{"compound": "S-covered Al(110) at a coverage of 2.2 S atoms/nm², starting from the clean surface", "system": "in-plane supercell area: 0.90 nm2", "method": "r2SCAN+rVV10", "remark": "from a provisional projection", "mean ICOHP of the intact Al–Al back bonds before modification, for surface Al bonded to 1 S of the added atoms [eV]": -2.03, "post-modification mean ICOHP of surviving Al-Al back bonds at surface Al bonded to 1 added S [eV]": -1.79}